| crystal | space group | case | method | density of states within about 0.4 eV of the Fermi energy [states/eV per atom] |
|---|---|---|---|---|
| HfTaNb | P3m1 | neutral Nb vacancy, 27-atom cell | rMS-RPBEl | 1.222 |